Simulation summary

formula, symmetry, method, result
C₁₆H₂₈O₂S₂Si₄, "P-1, No. 2", r²SCAN+rVV10 shifted to the HSE06 gap, refractive index for 589 nm light polarised at an angle of 23° to the b-axis 1.59; real part of the refractive index at 589 nm with the electric field 37° off the a axis 1.78; refractive index at 589 nm at 18° to the c axis 1.80
Li₂PbGeSe₂S₂, "C2, No. 5", r²SCAN shifted to the HSE06 gap, 589 nm index of refraction with vibration direction nearly normal to (001) 2.82; index of refraction along b at a wavelength of 589 nm 2.88; real part of the refractive index at 589 nm with the electric field 9° off the a axis 2.99